crystal, space group, case, functional, remark, result
α-alumina, R3̄c, "Ca_{Al}-v_{O} pair, energetically preferred configuration in each charge state", HSE06, the supercell may bias an open shell's anisotropy; not checked against measurements, "thermodynamic transition level ε(+1/0) relative to the valence band maximum at a hydrostatic volumetric strain of -1.5% 4.004 eV; thermodynamic transition level ε(+1/0) relative to the valence band maximum at a hydrostatic volumetric strain of +1.5% 4.037 eV; (+1/0) charge transition level above the VBM at -2% biaxial strain in the (001) plane 3.942 eV; (+1/0) charge transition level above the VBM at +2% biaxial strain in the (001) plane 3.913 eV; Fermi level above E_V at which the stable charge state changes between +1 and 0, for the lowest-energy defect orientation at -1% strain under uniaxial stress along [100] 4.037 eV; Fermi level above E_V at which the stable charge state changes between +1 and 0, for the lowest-energy defect orientation at +1% strain under uniaxial stress along [100] 4.019 eV"
monoclinic HfO2, P21/c, "In on Hf's site next to interstitial H, in its lowest form at each charge", HSE06, the pair may not be bound; not checked against measurements, "thermodynamic transition level ε(0/-2) relative to the valence band maximum at a hydrostatic volumetric strain of -1.5% 4.408 eV; thermodynamic transition level ε(0/-2) relative to the valence band maximum at a hydrostatic volumetric strain of +1.5% 4.334 eV; (0/-2) charge transition level above the VBM at +2% biaxial strain in the (001) plane 4.274 eV; CTL (0/-2) referenced to the valence band edge at -1% strain, uniaxial loading along [100] 4.420 eV; CTL (0/-2) referenced to the valence band edge at +1% strain, uniaxial loading along [100] 4.303 eV"
4H-SiC, P63mc, "interstitial C next to interstitial F, in its lowest form at each charge", HSE06, the spin is unsure; not checked against measurements, "thermodynamic transition level ε(-1/-2) relative to the valence band maximum at a hydrostatic volumetric strain of -1.5% 2.620 eV; thermodynamic transition level ε(-1/-2) relative to the valence band maximum at a hydrostatic volumetric strain of +1.5% 2.595 eV; (-1/-2) charge transition level above the VBM at -2% biaxial strain in the (001) plane 2.671 eV; (-1/-2) charge transition level above the VBM at +2% biaxial strain in the (001) plane 2.435 eV; Fermi level above E_V at which the stable charge state changes between -1 and -2, for the lowest-energy defect orientation at -1% strain under uniaxial stress along [100] 2.572 eV; Fermi level above E_V at which the stable charge state changes between -1 and -2, for the lowest-energy defect orientation at +1% strain under uniaxial stress along [100] 2.583 eV"